1. BiSb3Se6 in P21/m: PBEsol formation energy -0.27 eV/atom
2. CeAgAs2 in P4/nmm, tetragonal: MACE-MPA-0 (machine-learned potential) formation energy -0.79 eV/atom
3. CaMgLa4Se2S4 in Pm: PET-OMat-S (machine-learned potential) formation energy -1.93 eV/atom
4. Zr3Pt2NiGe3 in Imm2, orthorhombic: TM (remark: doubtful: it includes the strain energy of another functional's geometry) formation energy -0.91 eV/atom
5. Y4Cd2MgZnAs4O4 in I-42m, tetragonal: LDA (remark: doubtful: it includes the strain energy of another functional's geometry) formation energy -1.98 eV/atom
6. SrPdTe in I4_1md, tetragonal: r²SCAN formation energy -1.27 eV/atom
7. V3Ir5 in Amm2, orthorhombic: optB88-vdW (remark: doubtful: it includes the strain energy of another functional's geometry) formation energy -0.49 eV/atom
8. MnCo4Pd in P2/m, monoclinic: HSE06 (remark: doubtful: it includes the strain energy of another functional's geometry) formation energy -0.11 eV/atom
9. RuAg6Pd2 in Immm, orthorhombic: PBEsol formation energy 0.21 eV/atom
10. Ti3Ru2Au in P4/mmm, tetragonal: r²SCAN formation energy -0.65 eV/atom
11. Sn3PbHgSe5 in Cm, monoclinic: r²SCAN formation energy -0.40 eV/atom
12. La8P4Se2S in C2/m, monoclinic: r²SCAN formation energy -1.93 eV/atom
13. Ba4HfSn3O12 in R-3m: r²SCAN formation energy -2.75 eV/atom
14. BaAuGa in P2_13, cubic: PET-OMAD-S (machine-learned potential) formation energy -0.62 eV/atom
15. LaAg3Zn2 in P6_3/mmc, hexagonal: PBEsol formation energy -0.20 eV/atom
16. RuPd3Si4 in Pm, monoclinic: vdW-DF-cx formation energy -0.57 eV/atom